Calculated properties

With r2SCAN+U, we obtain for Ba2 Ce1 Cr1 O6 in No. 139 a quadrupole coupling size (Cr) of 31.3 MHz and a highest NQR line (Cr) of 16.7 MHz.
With DFT-r2SCAN, we obtain for Mg2 Pd5 Pt4 in No. 2 a bulk modulus of 178 GPa.
With DFT-r2SCAN, we obtain for Ga1 Mg1 Mn1 Ru1 in No. 216 a nearest neighbours (Mg–Mn) of 2.66 Å, a nearest neighbours (Mg–Ru) of 2.66 Å and a nearest neighbours (Mn–Ga) of 2.66 Å.
With DFT-r2SCAN, we obtain for Au1 Ca1 Cu1 Y1 in No. 38 a states at the Fermi level per eV per atom of its element (Ca 3d) of 0.44, a states at the Fermi level per eV per atom of its element (Y 4d) of 1.15, a states at the Fermi level per eV per atom of its element (Cu 3d) of 0.058 and a states at the Fermi level per eV per atom of its element (Au 5d) of 0.043.
With DFT-r2SCAN, we obtain for Pd5 Sn4 Sr2 in No. 69 an electrons per atom (filled shells, Pd 4d) of 9.4, a band centre from the Fermi level (filled shells, Pd 4d) of -3.21 eV, an electrons per atom (filled shells, Sn 5s) of 1.5, a band centre from the Fermi level (filled shells, Sn 5s) of -7.76 eV, an electrons per atom (filled shells, Sn 5p) of 2.9 and a band centre from the Fermi level (filled shells, Sn 5p) of -3.06 eV.
Calculations on Cl6 Pu1 Rb2 in No. 186 with r2SCAN+rVV10 yield a nearest neighbours (Pu–Cl) of 2.59 Å and a nearest neighbours (Rb–Cl) of 3.51 Å.
Calculations on La3 Ni4 Sb4 in No. 71 with DFT-r2SCAN yield a density of 7.68 g/cm³.
Calculations on C4H5EuN2O7S in P21/c with r2SCAN+rVV10 yield a bulk modulus of 37 GPa.